Computed values

[r2SCAN+rVV10] Cd₂PbAs₂ (P3̄m1, #164): calculated band gap Eg = 0.00 eV
[HSE06] CaAgBr3 (R3c): calculated band gap Eg = 3.57 eV
[r2SCAN+rVV10] BaGeP2S6 (Pc): calculated band gap Eg = 2.93 eV
[HSE06] Ca₃Sn₁₂(BO₃)₁₀ (P1̄, #2): calculated band gap Eg = 3.51 eV
[DD-r2SCANH with spin-orbit coupling] MgSnSe₂ (R3̄m, #166): calculated band gap Eg = 0.84 eV
[DD-r2SCANH with spin-orbit coupling] LiCaSb (Pnma): calculated band gap Eg = 1.32 eV
[HSE06] La₄N₂Se₃ (C2/c, #15): calculated band gap Eg = 2.39 eV
[HSE06] Ba2TaSbO6 (R3): calculated band gap Eg = 3.44 eV